First-principles data

- orthorhombic Al1 Hg3 La3 Mg2 Y3 in No. 44: MACE-MPA-0 (machine-learned potential) lowest zone-center optical phonon frequency (negative if imaginary) 31.33 1/cm
- cubic Al1 Pd1 Rh1 Zn1 in No. 216: r2SCAN meta-GGA lowest zone-center optical phonon frequency (negative if imaginary) 167.5 1/cm
- Ru5Ir in P-62m: GGA-PBEsol lowest zone-center optical phonon frequency (negative if imaginary) 165.0 1/cm, ρph(300 K) in the ab plane 8.680 uOhm cm, ρc (phonon-limited, 300 K) 6.502 uOhm cm, total EPC strength λ 0.431, electronic mean free path at room temperature 8.014 nm
- monoclinic N1 P3 Pt2 in No. 4, -4.5% uniaxial strain along [010], other dimensions held: MACE-MPA-0 (machine-learned potential) lowest zone-center optical phonon frequency (negative if imaginary) 93.45 1/cm
- trigonal Pt3 Si3 Ti2 Zr1 in No. 156, +2% biaxial strain in the (0001) plane, other dimensions held: GGA-PBEsol lowest zone-center optical phonon frequency (negative if imaginary) 71.10 1/cm, direction-averaged optical dielectric constant 18.02, zero-frequency electronic refractive index (directional average) 4.245
- rhombohedral Cd4 S2 Se3 Zn1 in No. 160: PET-OMAD-S (machine-learned potential) lowest zone-center optical phonon frequency (negative if imaginary) 25.13 1/cm
- rhombohedral Al3 As4 In4 Sb3 in No. 160, on the lattice of In4Ga3Sb3As4: r2SCAN meta-GGA lowest zone-center optical phonon frequency (negative if imaginary) 25.51 1/cm
- trigonal Ir1 Rb1 Se2 in No. 164: r2SCAN meta-GGA lowest zone-center optical phonon frequency (negative if imaginary) 68.35 1/cm, lattice thermal conductivity at room temperature, averaged over x, y and z 9.043 W m⁻¹ K⁻¹, basal-plane (⊥ c) lattice thermal conductivity at room temperature 12.19 W m⁻¹ K⁻¹, c-axis lattice thermal conductivity at room temperature 2.758 W m⁻¹ K⁻¹, average lattice thermal conductivity of the isotopically pure crystal at room temperature 9.335 W m⁻¹ K⁻¹